α-silicon nitride (+1.8% shear strain between [0001] and [11-20]) was studied in GFN1-xTB (tight binding), where its energy relative to the unstrained cell equals 0.951 meV/atom and its shear stress equals 1.479 GPa.